{"formula": "RePtNiGa", "sg": "F-43m", "xc": "MACE-MPA-0 (machine-learned potential)", "remark": "not the ground state", "mean atomic volume [Å^3/atom]": 14.3}
{"formula": "monoclinic Hf2ZrTiO8", "sg": "P2", "case": "under uniaxial strain of +1.6% in the [001] direction", "xc": "DFT (PBE)", "conduction-band effective mass [m₀]": 0.99}
{"formula": "tetragonal Fe2CoNi", "sg": "P4mm", "case": "under uniaxial strain of -0.75% in the [100] direction", "xc": "DFT (PBEsol)", "mean atomic volume [Å^3/atom]": 10.7}
{"formula": "orthorhombic TiGeSi", "sg": "F222", "xc": "PET-OMat-S (machine-learned potential)", "mean atomic volume [Å^3/atom]": 15.2}
{"formula": "6H-ZnS", "case": "-4.5% (0001) biaxial strain, out-of-plane dimension fixed", "xc": "HSE06@PBE", "calculated direct band gap [eV]": 3.485, "expt.": "unstrained ZnS (6H, P63mc): band gap 3.84 eV"}
{"formula": "Ti2SSe2Te", "sg": "Cm", "xc": "PBE+D3(BJ)", "mean atomic volume [Å^3/atom]": 21.3}
{"formula": "tetragonal Ta2Nb2CN3", "sg": "P4/mmm", "xc": "DFT (r2SCAN)", "mean atomic volume [Å^3/atom]": 10.8}
{"formula": "orthorhombic ScInGaN3", "sg": "Imm2", "xc": "DFT (PBEsol)", "unit-cell edge length a [Å]": 3.377, "b lattice parameter [Å]": 3.389, "c-axis lattice parameter [Å]": 14.30, "crystallographic density D_x [g/cm3]": 5.510, "mean nearest-neighbour (NN) spacing [Å]": 2.042, "distance from gallium to the closest atom in its first coordination shell [Å]": 1.986}